Li2Mg3Hg3SiS9 (Cm), (31-1) surface by DFT (r2SCAN) => surface energy 0.5 J/m²
HfFeTe(110) surface (F-43m), spin polarization neglected by DFT (r2SCAN) => surface energy 1.6 J/m²
Sc<sub>4</sub>O<sub>5</sub>(100) surface (I4/m) by DFT (r2SCAN) => surface energy 1.4 J/m²
Sn<sub>2</sub>Zr(10-10) surface (P6<sub>2</sub>22) by DFT (r2SCAN) => surface energy 1.2 J/m²
MnHfAs<sub>2</sub>(01-11) surface (P3m1) by DFT (r2SCAN) (remark: may be polar) => surface energy 0.7 J/m²
NiIr3Pt3Ag3 (R-3m), (0001) surface by DFT (r2SCAN) => surface energy 1.2 J/m²
Ga<sub>2</sub>Ir<sub>3</sub>Sc(151) surface (Cmmm) by DFT (r2SCAN) => surface energy 1.8 J/m²
AlCo<sub>4</sub>Fe<sub>3</sub>(110) surface (Im-3m) by DFT (r2SCAN) => surface energy 2.6 J/m²
Tl<sub>3</sub>Pd<sub>5</sub>(10-10) surface (P-3m1) by DFT (r2SCAN) => surface energy 0.8 J/m²
Hf5TiC6 (P-3m1), (01-14) surface by DFT (r2SCAN) => surface energy 1.8 J/m²
europium calcium oxoborate(130) surface (Cm) by DFT (r2SCAN) => surface energy 1.0 J/m²
Gd3YO6 (R-3), (11-23) surface by DFT (r2SCAN) => surface energy 1.3 J/m²
Ba<sub>3</sub>NTe(21-30) surface (P6<sub>3</sub>/mmc) by DFT (r2SCAN) => surface energy 0.1 J/m²
Nb<sub>4</sub>Li<sub>2</sub>O<sub>11</sub>(20-1) surface (C2/c) by DFT (r2SCAN) => surface energy 0.9 J/m²
Ga<sub>2</sub>Pd<sub>2</sub>Ca(100) surface (Fddd) by DFT (r2SCAN) => surface energy 0.9 J/m²
Ba<sub>23</sub>HgSb<sub>8</sub>B<sub>8</sub>O<sub>24</sub>(10-13) surface (P3m1) by DFT (r2SCAN) (remark: may be polar) => surface energy 0.7 J/m²
MgRh2Ga (P63/mmc), (21-30) surface by DFT (r2SCAN) => surface energy 1.5 J/m²
Hf<sub>3</sub>GaGd<sub>2</sub>N<sub>3</sub>(130) surface (Cmcm) by DFT (r2SCAN) => surface energy 1.5 J/m²
Bi2O3 (I213), (110) surface by DFT (r2SCAN) => surface energy 0.2 J/m²
Li<sub>12</sub>Nb<sub>2</sub>Sb<sub>2</sub>O<sub>17</sub>(021) surface (Cm) by DFT (r2SCAN) => surface energy 0.6 J/m²
Cu<sub>17</sub>S<sub>8</sub>(110) surface (P2) by DFT (r2SCAN) => surface energy 0.3 J/m²
Bi<sub>2</sub>B<sub>3</sub>Br<sub>3</sub>(121) surface (P1) by r2SCAN+rVV10 => surface energy 0.1 J/m²
Nb<sub>5</sub>ScC<sub>6</sub>(131) surface (C2/m) by DFT (r2SCAN) => surface energy 1.6 J/m²
AlOs<sub>3</sub>Si<sub>2</sub>(10-13) surface (P-3m1) by DFT (r2SCAN) => surface energy 2.4 J/m²
w-indium mononitride(20-21) surface by r2SCAN+rVV10 => surface energy 1.9 J/m²
cubic antiperovskite SnBa<sub>3</sub>O(211) surface by r2SCAN+rVV10 => surface energy 0.7 J/m²
CaPtCu4 (P-6m2), (20-21) surface by DFT (r2SCAN) => surface energy 1.4 J/m²
RuTeSe(210) surface (P2<sub>1</sub>3) by DFT (r2SCAN) => surface energy 1.2 J/m²
TaSiAs(001) surface (P4/nmm) by DFT (r2SCAN) => surface energy 0.6 J/m²
ScCuS<sub>2</sub>(102) surface (C2/m) by DFT (r2SCAN) => surface energy 0.4 J/m²
PtFe<sub>2</sub>Si(110) surface (F-43m) by DFT (r2SCAN) => surface energy 1.6 J/m²
Hf<sub>7</sub>N(10-13) surface (P6<sub>3</sub>/mmc) by DFT-PBEsol => surface energy 2.1 J/m²